With r²SCAN, we obtain for an O vacancy with added 2 F near the interface of amorphous HfO2 on amorphous InGa3Zn2O8 (0.1 Å into the amorphous HfO2 from interface 2) (remark: one site in one model; shallow levels aren't counted; includes a wider rearrangement of the stack) a stable charge with the Fermi level at the VBM of amorphous InGa3Zn2O8 of 1 e and a stable charge with the Fermi level at the CBM of amorphous InGa3Zn2O8 of 0.00 e.
Calculations on O-deficient site (V_O) with added H close to the a-Al2O3/a-InGa3Zn2O8 interface (1.2 Å into the amorphous Al2O3 from interface 1) with HISS (remark: one site in one model; shallow levels aren't counted; the passivant doesn't stay bonded at the defect; includes a wider rearrangement of the stack; its depth differs with its charge) yield a stable charge with the Fermi level at the VBM of amorphous InGa3Zn2O8 of 3 e and a stable charge with the Fermi level at the CBM of amorphous InGa3Zn2O8 of 1 e.